According to r2SCAN meta-GGA, tetragonal Ag2CuAl in #99 has a field gradient Vzz (Cu) of 0.46 ×10²¹ V/m², a field gradient's asymmetry (Cu) of 0.00, a quadrupole coupling size (Cu) of 2.45 MHz, a highest NQR line (Cu) of 1.22 MHz, a field gradient Vzz (Al) of 0.20 ×10²¹ V/m² and a field gradient's asymmetry (Al) of 0.00.

According to r²SCAN+rVV10, orthorhombic Na2CaZnBi2 in #26 has a field gradient Vzz (Ca) of 0.81 ×10²¹ V/m², a field gradient's asymmetry (Ca) of 0.46, a quadrupole coupling size (Ca) of 0.800 MHz, a highest NQR line (Ca) of 0.168 MHz, a field gradient Vzz (Zn) of 2.32 ×10²¹ V/m² and a field gradient's asymmetry (Zn) of 0.93.

At the r2SCAN meta-GGA level, tetragonal Ru4Rh5 in #139 shows a field gradient Vzz (Ru) of -0.23 ×10²¹ V/m², a field gradient's asymmetry (Ru) of 0.11, a quadrupole coupling size (Ru) of 2.55 MHz and a highest NQR line (Ru) of 0.762 MHz.

According to r2SCAN meta-GGA, trigonal Cs2Pb2Ti2O7 in #164 has a field gradient Vzz (Ti) of 3.07 ×10²¹ V/m², a field gradient's asymmetry (Ti) of 0.00, a quadrupole coupling size (Ti) of 18.3 MHz and a highest NQR line (Ti) of 3.93 MHz.